Calculated properties

Compound	Space group	Case	Method	Remark	Si 2p core-level binding energy shift from the defect-free crystal [eV]	Initial-state term of ΔE_B(Si 2p) (defective minus perfect crystal) [eV]	Final-state contribution to the Si 2p core-level shift relative to the perfect crystal [eV]
ZrSiO4	I41/amd	vacancy of O next to interstitial H, charge +1, atom: Si with 1 H at 1.52 Å and 3 O at 1.61 Å, 1.5 Å from the defect	r2SCAN ΔSCF	such values missed their lab check; the H fills the vacancy; the frozen core may make Si's shifts 10 to 20% too large	0.40	0.53	-0.13